r2SCAN meta-GGA gives NaZr6C2 (P-3m1, trigonal) (remark: the magnetic order is undecided) a magnetic moment of 0.1 μB/atom.
r2SCAN meta-GGA predicts that Tb4TaAl12 (Im-3m) (remark: 4f moments left out) has a magnetic moment of 0.0 μB/atom.
r2SCAN meta-GGA gives MgAl2SnSb4 (I-4, tetragonal) a magnetic moment of 0.0 μB/atom.
r2SCAN meta-GGA gives Na2RuO3 (C2/c, monoclinic) a magnetic moment of 0.0 μB/atom.
r2SCAN meta-GGA predicts that LiCo3B2 (P6/mmm, hexagonal) has a magnetic moment of 0.0 μB/atom.
r²SCAN+rVV10 predicts that Pb3CdI8 (P3m1, trigonal) has a magnetic moment of 0.0 μB/atom.
HSE06 hybrid DFT gives KLaNiWO6 (P21/m, monoclinic) a magnetic moment of 0.0 μB/atom.
r2SCAN meta-GGA predicts that Al12Hf35N25 (C2/m, monoclinic) has a magnetic moment of 0.0 μB/atom.
r²SCAN+rVV10 predicts that Zn15RhTe16 (I-43m, cubic) has a magnetic moment of 0.0 μB/atom.
r2SCAN meta-GGA predicts that Fe2Pt (C2/m, monoclinic) has a magnetic moment of 2.2 μB/atom.
HSE06 hybrid DFT gives LaY2In3O9 (Pnma, orthorhombic) a magnetic moment of 0.0 μB/atom.
r2SCAN meta-GGA gives RhAuIn3 (P3m1, trigonal) a magnetic moment of 0.0 μB/atom.
r2SCAN meta-GGA gives Nd2Ge3O9 (P-1) (remark: 4f moments left out) a magnetic moment of 0.0 μB/atom.
r2SCAN meta-GGA gives LiMgSbO4 (P4122, tetragonal) a magnetic moment of 0.0 μB/atom.
r2SCAN meta-GGA gives Y2Pd8Si3As2 (Cmce, orthorhombic) a magnetic moment of 0.0 μB/atom.
r²SCAN+rVV10 predicts that SiOS (C2, monoclinic) has a magnetic moment of 0.0 μB/atom.
r²SCAN+rVV10 gives lead(II) sulfide (PbS) (P-1, triclinic) a magnetic moment of 0.0 μB/atom.
r²SCAN+rVV10 predicts that sulvanite-type copper tantalum selenide has a magnetic moment of 0.0 μB/atom.
r2SCAN meta-GGA gives CrCo31Si15B (Pm) (remark: the magnetic order is undecided) a magnetic moment of 0.6 μB/atom.
r2SCAN meta-GGA gives Sm3BeAlO7 (P63) (remark: 4f moments left out) a magnetic moment of 0.0 μB/atom.
r2SCAN meta-GGA gives Nb13Co11Ge12 (Pm, monoclinic) (remark: the magnetic order is undecided) a magnetic moment of 0.0 μB/atom.
r²SCAN+rVV10 gives Sn(NO3)4 (P21/c, monoclinic) a magnetic moment of 0.0 μB/atom.
r2SCAN meta-GGA predicts that W17InAs2 (P4/mmm, tetragonal) has a magnetic moment of 0.0 μB/atom.
r²SCAN+U gives YWO4 (Cmmm, orthorhombic) a magnetic moment of 0.0 μB/atom.
r2SCAN meta-GGA gives TiRe24Ga4 (I-43m, cubic) a magnetic moment of 0.0 μB/atom.
r²SCAN+rVV10 predicts that Ti4Nb2S9 (P-3m1, trigonal) (remark: the magnetic order is undecided) has a magnetic moment of 0.1 μB/atom.
r²SCAN+rVV10 gives Mo4O11 (R-3m, rhombohedral) (remark: the magnetic order is undecided) a magnetic moment of 0.0 μB/atom.
r2SCAN meta-GGA gives Ga9As8N (P1) a magnetic moment of 0.0 μB/atom.
r2SCAN meta-GGA predicts that V6Cd3C4 (P-31m, trigonal) has a magnetic moment of 0.0 μB/atom.
HSE06 hybrid DFT predicts that KNN (KNaNb2O6) (P4mm, tetragonal) has a magnetic moment of 0.0 μB/atom.
r2SCAN meta-GGA predicts that AlTeAt (Pnma, orthorhombic) has a magnetic moment of 0.0 μB/atom.
r2SCAN meta-GGA predicts that LiTa2N3 (Pnma, orthorhombic) has a magnetic moment of 0.0 μB/atom.